DFT results

| compound | theory | remark | result |
|---|---|---|---|
| cubic ZrC(100) on top of tetragonal Nb5Ge3(110) | r2SCAN+rVV10 | - | work of separation per unit area 2.81 J m-2; shortest film–substrate distance 2.14 Å; ΔΦ (ZrC relative to Nb5Ge3) 0.186 eV |
| Sn on BeTe(001) | r2SCAN with HSE06 band edges | this method failed a lab check: a barrier's change between two contacts on one III–V crystal; this method failed a lab check: a barrier's change between two nitrides or other such compounds on Si or Ge | n-type SBH 1.58 eV; p-type SBH 0.833 eV |